First-principles data

[rev-vdW-DF2//r2SCAN+rVV10] hydroxylated monoclinic HfO2(001), with 7.6 bridging OH per nm², after replacing 7.6 OH per nm² by Cl, 1.05 nm² cell: E_vac(modified) − E_vac(unmodified), each relative to the potential deep in the slab = 0.85 eV
[r2SCAN+rVV10] layered hexagonal (held flat) AlN with In on 33.3% of the cation sites, clamped to the wurtzite phase's (0001) plane at +3% biaxial strain, one quasi-random Al32In16N48 cell (remark: not checked against measurements): unit-cell parameter a = 3.339 Å, c = 4.652 Å
[ωB97M-V/SMD//B3LYP-D4 with no outer waters and a literature proton hydration energy] acid dissociation [FeCl2(H2O)4]⁺(aq) ⇌ [FeCl2(OH)(H2O)2](aq) + H2O + H⁺(aq) (remark: this method missed its lab check; the method's mean absolute error on like measurements is 4.1 log units): pK_a at 25 °C = -1.3, ΔG° of reaction at 25 °C = -7.2 kJ mol⁻¹
[PBE0-D3(BJ)] gaseous BF: central-atom-to-ligand B-F distance = 1.263 Å, intrinsic atomic orbital partial charge on the central boron = 0.26 e, net atomic charge of the central boron atom by Bader partitioning = 0.90 e
[r2SCAN meta-GGA] Mg_Al at the Σ5 (210)[001] STGB in L1₂ Al3Sc, replacing aluminum 1.3 Å from the grain-boundary plane, one solute atom for every 1.12 nm² (remark: not checked against measurements): energy change on moving the solute from a substitutional site in bulk Al3Sc to the segregation site = 0.14 eV
[r2SCAN+rVV10] one Al atom on free-standing monolayer h-BN with a single B vacancy, at 4% biaxial tension, at the relaxed adatom position (remark: this method missed its lab check): d⊥ from the sheet mid-plane = 0.00 Å
[rev-vdW-DF2] C6H6 adsorbed on Mo(111): ΔZPE_ads = -0.14 eV, net adsorbate charge (Bader partitioning of the electron density) = -1.13 e, change in work function due to adsorption of one adsorbate per 1.2 nm² = -0.43 eV, top harmonic vibrational frequency of the adsorbed species = 3011 1/cm
[r2SCAN+rVV10] Sc-doped wurtzite GaN with Sc on 41.7% of cation sites, (0001) thin film, in-plane biaxial strain -1%, one Ga28Sc20N48 quasirandom supercell, homogeneous ferroelectric switching along the path through the planar h-BN-like configuration: volume per cation site (TS) = 22.87 Å3, c/a (TS) = 1.470, calculated band gap (at the transition state) = 2.3 eV
[r2SCAN+rVV10//rev-vdW-DF2] Sc2C3 (I-43d) (remark: not checked against measurements; has imaginary modes; counts from a magnetic state of an element, which rev-vdW-DF2 finds nonmagnetic): formation free energy at 200 °C including harmonic vibrational contributions = -0.475 eV atom⁻¹, formation free energy at 300 °C including harmonic vibrational contributions = -0.481 eV atom⁻¹, formation free energy at 400 °C including harmonic vibrational contributions = -0.488 eV atom⁻¹
[RPBE//r2SCAN+rVV10] bare GaN(10-10), etch step (*N)2(*NH)GaCl → the surface without it + GaCl(g) (GaCl leaving; once the site has reacted with 1 HCl), 0.99 nm² cell (remark: not checked against measurements): reaction energy E_rxn with the separated products as the final state = 4.91 eV, desorption energy E_des of the volatile product = 2.19 eV
[CCSD(T)//ωB97X-D3(BJ)] the gas-phase protolysis MoOCl4 + H2O2 → MoO(OOH)Cl3 + HCl (remark: the same calculation in ωB97M-V missed its lab check on transition metals' reaction enthalpies): ΔH_rxn at 298 K = -22.8 kJ mol⁻¹
[HSE06 hybrid DFT] 3C-SiC (F-43m, no. 216), Be-on-C substitution (Be(C)), chemical potentials referenced to the elemental phases (remark: not checked against measurements): energy of defect formation with the Fermi level at the gap centre = 5.65 eV, ground-state defect charge for EF − EV = Eg/2 = 2 e, formation energy E_f of the defect with charge +4 for a Fermi level at the top of the valence band = 1.76 eV, formation energy E_f of the defect with charge +3 for a Fermi level at the top of the valence band = 2.56 eV, formation energy E_f of the defect with charge +2 for a Fermi level at the top of the valence band = 3.42 eV, formation energy E_f of the defect with charge +1 for a Fermi level at the top of the valence band = 4.64 eV
[r2SCAN+rVV10] Ti-for-Mo substitution in a freestanding 2H-phase MoSe2 monolayer (remark: such values missed their lab check): (−/2−) CTL above the VBM = 1.45 eV, (−/2−) CTL below the CBM = 0.12 eV, ε(-1/-2) − E_vac = -4.13 eV
[RPBE//rev-vdW-DF2] dissociation of adsorbed RhH(CO)3 into adsorbed Rh(CO)3 and H on Rh(111) (remark: this method puts whole depositions too far uphill): surface reaction energy ΔE, each adsorbate in its own cell = -0.14 eV
[BEEF-vdW on rescaled rev-vdW-DF2 geometries] TaSi2(10-12) slab with one As atom substituted at the Ta site 0.8 Å below its Si-terminated surface, As moves off-site on relaxation (remark: the same calculation in rev-vdW-DF2 missed its lab check on pure metals): substitution energy of As for Ta (As referenced to gas-phase AsH3 minus 3/2 H2, Ta to solid Ta) = 0.79 eV
[r2SCAN-D4//ωB97X-D3(BJ)] gaseous SeHEt, name: ethylhydridoselenium (remark: this method's mean absolute error is over its lab check's limit): first vertical ionization energy = 8.73 eV
[PBEsol at r2SCAN's lattice] C (Fd-3m, no. 227), interstitial H atom (H(i)), defect charge -1, local symmetry D3d: mean separation of the defect's hydrogen atom from 2 neighbouring carbon atoms = 1.168 Å
[PBE0-D3(BJ)//ωB97X-D3(BJ)] the gas-phase dissociative electron attachment e⁻ + CoCl2(AsH3) → CoCl(AsH3)⁻ + Cl (remark: not checked against measurements; a ground state's spin is unsure): thermochemical threshold at 0 K = 3.00 eV
[HSE06 on r2SCAN geometries] amorphous InGaZnO4 (cooled at 270 K/ps), In atom (bonded to 5 O at 2.07 to 2.38 Å), defect-free, quenched sample 7 (remark: such values missed their lab check, which had only other elements; a learned potential made the glass): ¹¹⁵In NMR quadrupolar coupling parameter C_Q = 402 MHz
[RPBE//rev-vdW-DF2] the reaction SiCH3* + H* → CH4* + Si* on Si-terminated PtSi(011) (axes b < a < c) (remark: not checked against measurements): surface reaction energy ΔE, each adsorbate in its own cell = 0.55 eV
[r2SCAN+rVV10] clean α-Al2O3(0001), surface Al atom (bonded to 3 O, and to O of the adsorbate; 0.5 Å above the adsorbate-free surface's top heavy atom) beside intact adsorbed hexafluoroacetylacetone (enol), θ = 0.73 nm⁻² (remark: at best metastable, as a reacted form is lower; a bond of the surface opens): smallest bonded Al–O distance = 1.70 Å, maximum bond distance r_max(Al–O) = 1.86 Å, surface–adsorbate Al–O bond length = 1.81 Å
[r2SCAN+rVV10] H_ad–Hf_W complex, free-standing 2H-phase WSe2 single layer (remark: depends on the cell's size; the same atoms are lower as another defect; such values missed their lab check): (+/0) CTL above the VBM = -0.25 eV, (+/0) CTL below the CBM = 1.95 eV, ε(+1/0) − E_vac = -5.59 eV
[ωB97M(2)//PBE0-D3(BJ)] gas-phase reaction ScBr3 → ScBr2 + Br (remark: not checked against measurements): reaction enthalpy for bond cleavage at 298 K = 426.7 kJ mol⁻¹
[transition-state theory on rev-vdW-DF2//r2SCAN+rVV10] Ru(0001) (clean surface), tetrakis(dimethylamido)hafnium adsorbed on a full inhibitor layer of trimethoxy(propyl)silane (bound by Si(nPr)(OMe)3 → SiC6H15O3* + ½ H2; 1.9 per nm²), 1.57 nm² supercell, gas pressure 10 Pa (remark: not checked against measurements; with estimated vibrations): log10 of the equilibrium fractional coverage by the intact molecule at 250 °C, ignoring reactions = -9.9
[ωB97M-V//ωB97X-D3(BJ)] product complex for the gas-phase ligand-exchange reaction HfF4 + AlH(CH3)2 → HfHF3 + Al(CH3)2F, total electron spin 0 (remark: not checked against measurements): ΔH_298 with respect to the isolated reactants = -132.0 kJ mol⁻¹
[r2SCAN meta-GGA] interstitial phosphorus impurity at the Σ9 (114)[1-10] symmetric tilt grain boundary in body-centred cubic tungsten, uniaxial tensile strain along the GB normal at 0 K with fixed transverse dimensions, one phosphorus atom per 0.21 nm² of GB, bicrystal of 34 sites, 4.5 Å wide at its narrowest, 13 Å between GBs, strain measured from the undoped bicrystal's length (remark: not fully relaxed): radius of the largest cavity at a strain of 15%, from its centre to the nearest nucleus = 2.9 Å, largest lateral slip between neighbouring atoms (at 15% strain) = 1.2 Å
[PBE0-D3(BJ)//ωB97X-D3(BJ)] dissociative electron capture by SiF3(NH2) in the gas phase giving SiF3 + NH2⁻ (remark: not checked against measurements): thermochemical threshold at 0 K = 4.36 eV
[r2SCAN-D4//PBE0-D3(BJ)] gas-phase reaction PdCp2 → PdCp + Cp (remark: not checked against measurements; a ground state's spin is unsure; a structure keeps a stray imaginary mode): reaction enthalpy for bond cleavage at 298 K = 268.6 kJ mol⁻¹
[ωB97M-V//ωB97X-D3(BJ)] gas-phase dissociation MoCp2F2⁺ → MoCp2F⁺ + F (remark: not checked against measurements): dissociation energy D_0 = 3.60 eV
[r2SCAN meta-GGA] Nb5Ge3B (P63/mcm, no. 193): a-axis lattice constant = 7.742 Å, lattice constant c = 5.326 Å
[scalar-relativistic r2SCAN] Fe–W pair (neutral atoms, isolated), state: lowest found, energy reference: free atoms (remark: not checked against measurements; lacks spin-orbit coupling, which matters here): interaction energy ΔE_int at 1 Å = 123.9 eV, interaction energy ΔE_int at 1.1 Å = 71.62 eV, interaction energy ΔE_int at 1.2 Å = 40.39 eV, interaction energy ΔE_int at 1.3 Å = 21.76 eV, interaction energy ΔE_int at 1.4 Å = 10.92 eV, interaction energy ΔE_int at 1.5 Å = 4.799 eV
[HSE06 (partly with r2SCAN force constants) + T-matrix and Boltzmann transport] AlN, interstitial C atom (C(i)), -2 charge state, 1 × 10²⁰ defects per cm³, excluding phonon scattering by free carriers (remark: the same calculation in r2SCAN missed its lab check on dopants that give free carriers; the defect's scattering is probably a little low; from a small supercell, whose images affect the defect strongly): average phonon-defect scattering rate at 2 THz due to force-constant changes only = 1.5 ns⁻¹, average phonon-defect scattering rate at 3 THz due to force-constant changes only = 8.7 ns⁻¹, average phonon-defect scattering rate at 4 THz due to force-constant changes only = 32 ns⁻¹, average phonon-defect scattering rate at 6 THz due to force-constant changes only = 180 ns⁻¹, average phonon-defect scattering rate at 8 THz due to force-constant changes only = 140 ns⁻¹, average phonon-defect scattering rate at 12 THz due to force-constant changes only = 130 ns⁻¹